| crystal | symmetry | case | method | remark | P 2p BE shift vs. pristine crystal [eV] |
|---|---|---|---|---|---|
| zinc blende InP | F4̄3m, no. 216 | O_P, charge +1, atom: P with 4 In at 2.56 to 2.59 Å, 4.1 Å from the defect | HSE06 ΔSCF on r²SCAN geometries | such values missed their lab check, which had only other elements; one k-point can split like atoms by about 0.3 eV | 0.27 |